DFT results

According to HSE06 on r²SCAN geometries, an O atom (bonded to 2 Ga and 1 Zn at 1.84 to 1.91 Å) in a-InGaZnO$_{4}$ obtained at a quenching rate of 270 K ps⁻¹ (defect-free, quenched sample 3) (remark: such values missed their lab check; a learned potential made the glass) has an electric quadrupole coupling constant C_Q of the O-17 nucleus of 4.85 MHz.